Simulation summary

With r2SCAN+rVV10, we obtain for RbPbBr3 (Pnma) a mean Rb Bader volume of 28.5 Å³, a mean Pb Bader volume of 25.4 Å³ and a mean Br Bader volume of 39.8 Å³. With r2SCAN+U, we obtain for MnTi3Sb2(PO4)6 (P1) a mean Mn Bader volume of 10.5 Å³, a mean Ti Bader volume of 7.8 Å³, a mean Sb Bader volume of 21.4 Å³, a mean P Bader volume of 2.9 Å³ and a mean O Bader volume of 16.1 Å³. With DFT-r2SCAN, we obtain for Y3Zr3NbN8 (R-3m) a mean Y Bader volume of 13.0 Å³, a mean Zr Bader volume of 11.4 Å³, a mean Nb Bader volume of 9.9 Å³ and a mean N Bader volume of 15.0 Å³. Calculations on La3In4Si (I4/mcm) with DFT-r2SCAN yield a mean La Bader volume of 24.8 Å³, a mean In Bader volume of 30.3 Å³ and a mean Si Bader volume of 32.7 Å³.